Computed values

## clean GaAs(001)-c(4×4)β, reaction Ga(C2H5)3(g) → Ga(C2H5)2* + C2H5* (dissociative adsorption) at the two atoms of one dimer (bare As and bare As), the dimer is the middle one of its block, 1.28 nm² cell
r2SCAN+rVV10 results
ΔZPE‡ (transition state minus adsorbed state): 0.01 eV
ZPE(TS) − ZPE(separated reactants): 0.02 eV
ZPE correction to the adsorption energy of the unreacted adsorbed state: 0.01 eV
zero-point vibrational contribution to the energy of reaction, with the separated reactants as the zero of energy and the product as the final state: 0.05 eV

## low-cristobalite SiO₂(101) with 4.9 single silanol groups per square nanometre, reaction O-H* + Ru(EtCp)(dmpd) → O-Ru(dmpd)* + EtCpH (first ligand exchange; dmpd = 2,4-dimethylpentadienyl), surface supercell of 1.63 nm²
r2SCAN+rVV10 results
ΔZPE‡ (transition state minus adsorbed state): -0.06 eV
ZPE(TS) − ZPE(separated reactants): -0.05 eV
ZPE correction to the adsorption energy of the unreacted adsorbed state: 0.01 eV
zero-point energy correction to the reaction energy from the separated reactants to the separated products: -0.04 eV

## F-terminated Si(100)-(2×1) (one F per dimer atom), etch step (*Si)2(*SiF)CF + HF(g) → (*Si)(*SiF)CHF + *SiF (HF breaking the C-Si back bond; C in place of the reacting Si atom), in-plane cell area of 1.18 nm²
r2SCAN+rVV10 results
ΔZPE‡ (relative to the adsorbed state): -0.12 eV
ΔZPE (separated reactants → TS): -0.05 eV
zero-point energy correction to the adsorption energy prior to reaction: 0.06 eV
zero-point energy difference, product minus isolated reactants: 0.14 eV

## Si(001)-2x1:H, reaction H* + H* → H2(g) (recombinative desorption) at facing atoms of two dimer rows (Ge-H and Ge-H), surface supercell of 2.36 nm²
r2SCAN+rVV10 results
zero-point vibrational energy correction to the barrier height: -0.15 eV
ZPE contribution to the reaction energy, taken to the separated products: -0.14 eV

## otherwise clean Ge(001)-2×1, reaction BH2* → BH* + H* (decomposition of an adsorbed fragment; the group's H moves to a surface Ge atom that is bonded to its site, and its B atom bonds to a surface Ge atom that is bonded to its site) at neighbouring atoms of two dimers in one row (Ge-BH2 and Ge-H), 2.56 nm² cell
r2SCAN+rVV10 results
remark: other bonds change too; the surface rearranged as it relaxed
ΔZPE of the activation barrier, relative to the path's initial state: -0.10 eV
zero-point energy correction to the reaction energy: -0.05 eV

## hydroxylated α-Al2O3(0001), with 15.3 bridging OH per nm², reaction O-SiMe3* + NH3 → O-H* + SiMe3(NH2) (inhibitor's displacement; following O-H* + SiMe3(NMe2) → O-SiMe3* + HNMe2; the grafted Si is bonded to one O of the surface), 1.37 nm² cell
r2SCAN+rVV10 results
ΔZPE‡ (transition state minus adsorbed state): 0.04 eV
ZPE(TS) − ZPE(separated reactants): 0.12 eV
ZPE correction to the adsorption energy of the unreacted adsorbed state: 0.08 eV
zero-point energy correction to the reaction energy from the separated reactants to the separated products: -0.02 eV

## 4H-SiC(000-1), with one F on each top C atom, etch step F2(g) → F (near the surface, with no covalent bond to it) + F (on its neighbour Si), with the surface's C-Si parted (the first reaction of F2 near the C-Si back bond of (*Si)3CF), 0.98 nm² cell
r2SCAN+rVV10 results
remark: on the hexagonally stacked one of this polytype's two terraces
zero-point energy correction to the activation barrier, relative to the adsorbed state: -0.03 eV
ΔZPE of the transition state relative to the separated reactants: -0.01 eV
ZPE correction to the adsorption energy before reaction: 0.01 eV
difference in zero-point vibrational energy between the product and the separated reactants: -0.01 eV

## Pt(111) with its terrace covered by 3.7 F per nm², etch step *PtF2 + *F → PtF3(g) (the Pt is an adatom, and takes F from the terrace), cell area 1.07 nm²
r2SCAN+rVV10 results
remark: its electronic state is in doubt
ΔE_ZPE for the activation barrier: -0.02 eV

## biaxially strained (−1.5%) clean Si(001)-(2×1), reaction As (adatom) + Si (top layer) → As (top layer) + Si (adatom) (an adatom's exchange into the top layer), surface supercell of 2.29 nm²
r2SCAN+rVV10 results
zero-point vibrational energy correction to the barrier height: -0.02 eV
zero-point energy correction to the reaction energy: -0.01 eV

## β-Si3N4(0001) with 6.0 NH2 and 6.0 NH per nm², etch step (*N)SiF3 + HF(g) + NH3(g) → *NH + NH3(g) + SiF4(g) (HF breaking the last Si-N back bond, with NH3 as the proton's relay; once the site has reacted with 2 HF; the site also has a dative bond), 1.50 nm² cell
r2SCAN+rVV10 results
remark: the reference surface relaxed to a lower form
zero-point energy correction to the activation barrier, relative to the adsorbed state: -0.02 eV
ΔZPE of the transition state relative to the separated reactants: 0.14 eV
ΔZPE of co-adsorption of both reactants, pre-reaction: 0.16 eV
zero-point energy correction to the reaction energy, from separated reactants to separated products: 0.09 eV

## otherwise clean Si₀.₇₅Ge₀.₂₅(001)-(2×1) coherently strained to Si (−1.0% strain), reaction H* + H* → H2(g) (recombinative desorption) at the two atoms of one dimer (Si-H and Ge-H), surface supercell of 2.36 nm²
r2SCAN+rVV10 results
remark: one random arrangement of the alloy; other bonds change too; the surface rearranged as it relaxed
zero-point vibrational energy correction to the barrier height: -0.10 eV
ZPE contribution to the reaction energy, taken to the separated products: -0.15 eV

## AlN (101̄0) surface, NH₂:Al = 1:1 and H:N = 1:1 in the top layer, NH₂ on Al and H on N, reaction N-H* + N-AlCl2* → (N)2AlCl* + HCl (later ligand exchange; following N-H* + AlCl3 → N-AlCl2* + HCl; the grafted Al is bonded to one N and two NH2 of the surface), surface supercell of 0.93 nm²
r2SCAN+rVV10 results
remark: other bonds change too; the saddle may be that of another motion
zero-point vibrational energy correction to the barrier height: -0.03 eV

## diamond(111), with one H on each top C atom, reaction C-H* + MoO2Cl2 → C-MoO2Cl* + HCl (ligand exchange on a hydrogen-ended surface), surface supercell of 0.88 nm²
r2SCAN+rVV10 results
ΔZPE‡ (transition state minus adsorbed state): -0.19 eV
ZPE(TS) − ZPE(separated reactants): -0.18 eV
ZPE correction to the adsorption energy of the unreacted adsorbed state: 0.00 eV
zero-point energy correction to the reaction energy from the separated reactants to the separated products: -0.18 eV

## hydroxylated hexagonal La₂O₃(0001) surface with 10.0 OH/nm², reaction O-H* + Ta(NtBu)(NEt2)3 → O-Ta(NtBu)(NEt2)2* + HNEt2 (first ligand exchange), surface supercell of 1.20 nm²
r2SCAN+rVV10 results
remark: crowded by its periodic images
ΔZPE‡ (transition state minus adsorbed state): -0.08 eV
ZPE(TS) − ZPE(separated reactants): -0.07 eV

## Mo(110) with its terrace covered by 3.6 Br per nm², etch step *MoBr2 + *Br → MoBr3(g) (the Mo is an adatom, and takes Br from the terrace), cell area 1.12 nm²
r2SCAN+rVV10 results
remark: other bonds change too
ΔE_ZPE for the activation barrier: -0.01 eV

## (011̄2) face of α-AlF₃ after addition of one AlF₃ formula unit, ligand transfer F* + SiCl3(CH3) → Cl* + SiFCl2(CH3), which hands Cl to the added Al atom (originally bonded to 5 F), cell area 1.92 nm²
r2SCAN+rVV10 results
zero-point energy correction to the activation barrier, relative to the adsorbed state: -0.01 eV
ΔZPE of the transition state relative to the separated reactants: 0.02 eV
ZPE correction to the adsorption energy before reaction: 0.03 eV
zero-point energy correction to the reaction energy, from separated reactants to separated products: 0.00 eV

## ZrF₄ (β polymorph), (1̄11) surface, ligand transfer F* + BCl3 → Cl* + BFCl2, which hands Cl to a top Zr atom (originally bonded to 6 F), cell area 1.80 nm²
r2SCAN+rVV10 results
zero-point energy correction to the activation barrier, relative to the adsorbed state: -0.01 eV
ΔZPE of the transition state relative to the separated reactants: 0.01 eV
ZPE correction to the adsorption energy before reaction: 0.02 eV
zero-point energy correction to the reaction energy, from separated reactants to separated products: 0.02 eV